Simulation summary

Q: What does r2SCAN+rVV10 give for CsSrIrCl6 (P312)?
A: The electron band mass is 5.90 m_0.

Q: What does r2SCAN give for CeGdZn2As2O2 (P4mm, No. 99)?
A: The electron band mass is 0.45 m_0.

Task: estimate the r2SCAN result for FrAsP2O8 (P-3).
Answer: electron band mass 1.30 m_0

Q: What does r2SCAN+rVV10 give for C7H4BrF2NO (P212121)?
A: The electron band mass is 7.20 m_0.

Q: What does r2SCAN give for Li2PbGeSe4 (I-42m)?
A: The electron band mass is 0.42 m_0.

Task: estimate the r2SCAN+rVV10 result for NaIn2AcBr6 (R3).
Answer: electron band mass 1.60 m_0

Task: estimate the r2SCAN result for PbTaNbO6 (P-31c).
Answer: electron band mass 1.30 m_0

Task: estimate the r2SCAN result for Mg9Si5 (R-3).
Answer: electron band mass 0.31 m_0